| compound | space group | system | method | remark | energy of substitution [eV] |
|---|---|---|---|---|---|
| cubic tungstia | Im3̄, cubic | Ta replacing W, 1 in every 8 substituted | GGA-PBEsol | doubtful: it includes the strain energy of another functional's geometry | -0.7 |
| rhombohedral Ge₃Si₃N₈ | R3, rhombohedral | Sb replacing Ge, 1 in every 6 substituted | MACE-MPA-0+D3(BJ) (machine-learned potential) | - | 2.5 |
| ZrSeF2 | P4/mmm | Sb substituting for Zr, 1 in 8 | MACE-MPA-0 (machine-learned potential) | - | 5.3 |
| hexagonal Hf₂TaNbN₄ | P6̄m2, hexagonal | Sn replacing Hf, 1 in every 8 substituted | SevenNet-l3i5 (machine-learned potential) | - | 5.7 |
| rhombohedral Al₂PAs | R3m, rhombohedral | Sn replacing Al (next to 3 As and 1 P), 1 in every 16 substituted | PET-OMat-S (machine-learned potential) | - | 1.3 |
| orthorhombic RbKAl₂F₈ | Cmmm, orthorhombic | Ge replacing Al, 1 in every 4 substituted | r²SCAN | doubtful: it includes the strain energy of another functional's geometry | 7.5 |
| monoclinic GaAlN₂ | Pm, monoclinic | O replacing N (site 6 of 6), 1 in every 12 substituted | GGA-PBEsol | - | -1.1 |
| rhombohedral zinc tin nitride | R3m, rhombohedral | C replacing N (next to 3 Sn and 1 Zn), 1 in every 14 substituted | SevenNet-0 (machine-learned potential) | - | 2.1 |
| rhombohedral cadmium metastannate | R32, rhombohedral | Sb replacing Sn, 1 in every 6 substituted | PET-OMat-S (machine-learned potential) | - | 0.9 |
| ScInAl2O6 | P-3m1 | Ge substituting for Al, 1 in 6 | GGA-PBEsol | doubtful | 5.2 |
| trigonal ScInAlN₃ | P3m1, trigonal | C replacing N (site 5 of 6), 1 in every 24 substituted | GGA-PBE | - | 3.8 |
| layered hexagonal aluminium nitride | - | Mg replacing Al, 1 in every 16 substituted | PET-OMat-S+D3(BJ) (machine-learned potential) | - | 2.0 |